cubic zinc sulfide (110)/zinc tin phosphide (100) heterostructure by r²SCAN+rVV10 with HSE06 band edges → ΔEv (ZnS relative to ZnSnP₂) -0.837 eV, ΔEc (ZnS relative to ZnSnP₂) 0.849 eV
SrCaSn(100)/hexagonal molybdenum ditelluride (0001) heterostructure by r²SCAN+rVV10 with HSE06 band edges → ΔEv (SrCaSn relative to MoTe₂) 0.955 eV, ΔEc (SrCaSn relative to MoTe₂) 0.365 eV
P212121 ZnO2H2(010) on P63/mmc MoTe2(0001) by r²SCAN+rVV10 with HSE06 band edges → ΔEv (ZnO₂H₂ relative to MoTe₂) -2.30 eV, ΔEc (ZnO₂H₂ relative to MoTe₂) 1.41 eV
Ca₄P₂O(101)/silicon(111) heterostructure, coincidence cell 2 by r²SCAN+rVV10 with HSE06 band edges → ΔEv (Ca₄P₂O relative to Si) -0.434 eV, ΔEc (Ca₄P₂O relative to Si) 0.486 eV
palladium diselenide (001)/SrMg₂Bi₂(0001) heterostructure by r²SCAN+rVV10 with HSE06 band edges → ΔEv (PdSe₂ relative to SrMg₂Bi₂) -0.943 eV
boron(101̄1)/aluminum tetraoxycarbide (110) heterostructure by r²SCAN+rVV10 with HSE06 band edges → ΔEv (B relative to Al₄CO₄) 2.27 eV, ΔEc (B relative to Al₄CO₄) -0.887 eV
barium fluoride (110)/silicon(110) heterostructure, coincidence cell 4 by r²SCAN+rVV10 with HSE06 band edges → ΔEv (BaF₂ relative to Si) -4.52 eV, ΔEc (BaF₂ relative to Si) 3.20 eV
boron phosphide (100)/AgScO₂(011̄2) heterostructure by r²SCAN+rVV10 with HSE06 band edges → ΔEv (BP relative to AgScO₂) 2.25 eV, ΔEc (BP relative to AgScO₂) 0.675 eV
rubidium pentasulfide (001)/barium stannate (100) heterostructure by r²SCAN+rVV10 with HSE06 band edges → ΔEv (Rb₂S₅ relative to BaSnO₃) 1.37 eV, ΔEc (Rb₂S₅ relative to BaSnO₃) 1.54 eV
KPrO₂(0001)/vanadium pentoxide (001) heterostructure by r²SCAN+rVV10 with HSE06 band edges (remark: 4f levels left out) → ΔEv (KPrO₂ relative to V₂O₅) 1.84 eV, ΔEc (KPrO₂ relative to V₂O₅) 4.03 eV
silver thioarsenate (010)/Ag₂BaGeS₄(100) heterostructure by r²SCAN+rVV10 with HSE06 band edges → ΔEv (Ag₃AsS₄ relative to Ag₂BaGeS₄) -0.759 eV, ΔEc (Ag₃AsS₄ relative to Ag₂BaGeS₄) -0.796 eV
RbNdSe₂(101̄4)/tetragonal barium titanate (100) heterostructure, coincidence cell 2 by r²SCAN+rVV10 with HSE06 band edges (remark: 4f levels left out) → ΔEv (RbNdSe₂ relative to BaTiO₃) 2.29 eV, ΔEc (RbNdSe₂ relative to BaTiO₃) 1.51 eV
P4/mbm RbAlF4(001) on Fm-3m NaF(100) by r²SCAN+rVV10 with HSE06 band edges → ΔEv (RbAlF₄ relative to NaF) 0.553 eV, ΔEc (RbAlF₄ relative to NaF) 1.38 eV
potassium niobate (100)/magnesium stannide (111) heterostructure, coincidence cell 2 by r²SCAN+rVV10 with HSE06 band edges → ΔEv (KNbO₃ relative to Mg₂Sn) -3.63 eV, ΔEc (KNbO₃ relative to Mg₂Sn) -0.383 eV
AlGaAs₂(100) [zincblende (110)]/lutetium nitride (100) heterostructure by r²SCAN+rVV10 with HSE06 band edges → ΔEv (AlGaAs₂ relative to LuN) 0.677 eV, ΔEc (AlGaAs₂ relative to LuN) 1.36 eV
strontium orthovanadate (011̄5)/copper aluminum diselenide (103) heterostructure by r²SCAN+rVV10 with HSE06 band edges → ΔEv (Sr₃V₂O₈ relative to CuAlSe₂) -3.71 eV, ΔEc (Sr₃V₂O₈ relative to CuAlSe₂) -0.789 eV
CaCd₂P₂(0001)/hexagonal molybdenum ditelluride (0001) heterostructure by r²SCAN+rVV10 with HSE06 band edges → ΔEv (CaCd₂P₂ relative to MoTe₂) 0.718 eV, ΔEc (CaCd₂P₂ relative to MoTe₂) 1.13 eV
calcium iodide (0001)/tin dioxide (110) heterostructure by r²SCAN+rVV10 with HSE06 band edges → ΔEv (CaI₂ relative to SnO₂) 1.84 eV, ΔEc (CaI₂ relative to SnO₂) 3.27 eV
I4/mmm Ca4P2O(001) on P42/mnm TiO2(100) by r²SCAN+rVV10 with HSE06 band edges → ΔEv (Ca₄P₂O relative to TiO₂) 2.64 eV, ΔEc (Ca₄P₂O relative to TiO₂) 1.30 eV
P42/ncm AuBr(001) on P63/mmc MoTe2(0001) by r²SCAN+rVV10 with HSE06 band edges → ΔEv (AuBr relative to MoTe₂) -0.686 eV, ΔEc (AuBr relative to MoTe₂) 0.609 eV
gallium arsenide (110)/magnesium antimonide (0001) heterostructure by r²SCAN+rVV10 with HSE06 band edges → ΔEv (GaAs relative to Mg₃Sb₂) -0.350 eV, ΔEc (GaAs relative to Mg₃Sb₂) 0.438 eV
F-43m CdSe(110) on Pnma SrH2(011) by r²SCAN+rVV10 with HSE06 band edges → ΔEv (CdSe relative to SrH₂) 1.05 eV, ΔEc (CdSe relative to SrH₂) -1.77 eV
beryllium sulfide (110)/potassium bromide (100) heterostructure by r²SCAN+rVV10 with HSE06 band edges → ΔEv (BeS relative to KBr) 0.752 eV, ΔEc (BeS relative to KBr) -0.685 eV
cubic cadmium selenide (110)/rubidium oxide (111) heterostructure by r²SCAN+rVV10 with HSE06 band edges → ΔEv (CdSe relative to Rb₂O) -1.26 eV, ΔEc (CdSe relative to Rb₂O) -2.62 eV
R-3m BaSiF6(11-20) on I-42d CuAlS2(101) by r²SCAN+rVV10 with HSE06 band edges → ΔEv (BaSiF₆ relative to CuAlS₂) -5.18 eV, ΔEc (BaSiF₆ relative to CuAlS₂) 2.00 eV
Fm-3m RbBr(100) on Pna21 BeSiN2(010) by r²SCAN+rVV10 with HSE06 band edges → ΔEv (RbBr relative to BeSiN₂) -1.21 eV, ΔEc (RbBr relative to BeSiN₂) -2.36 eV
P4/nmm AgLaOS(001) on I4/mmm Bi2O2Se(103) by r²SCAN+rVV10 with HSE06 band edges → ΔEv (AgLaOS relative to Bi₂O₂Se) 0.685 eV, ΔEc (AgLaOS relative to Bi₂O₂Se) 2.13 eV
orthorhombic barium titanate (010)/cubic gallium nitride (110) heterostructure by r²SCAN+rVV10 with HSE06 band edges → ΔEv (BaTiO₃ relative to GaN) -1.87 eV, ΔEc (BaTiO₃ relative to GaN) -1.36 eV
RuGe(100)/Ag₂SiS₃(001) heterostructure by r²SCAN+rVV10 with HSE06 band edges → ΔEv (RuGe relative to Ag₂SiS₃) 1.06 eV, ΔEc (RuGe relative to Ag₂SiS₃) -0.897 eV
P63mc BeO(11-20) on C2/c BiO2(001) by r²SCAN+rVV10 with HSE06 band edges → ΔEv (BeO relative to BiO₂) -0.335 eV, ΔEc (BeO relative to BiO₂) 6.95 eV
F-43m GaAs(111)B on R-3m RbErS2(0001) by r²SCAN+rVV10 with HSE06 band edges (remark: 4f levels left out) → ΔEv (GaAs relative to RbErS₂) 2.04 eV, ΔEc (GaAs relative to RbErS₂) 0.187 eV
potassium magnesium hydride (100)/CZTS(100) heterostructure by r²SCAN+rVV10 with HSE06 band edges → ΔEv (KMgH₃ relative to Cu₂ZnSnS₄) -1.05 eV, ΔEc (KMgH₃ relative to Cu₂ZnSnS₄) 1.24 eV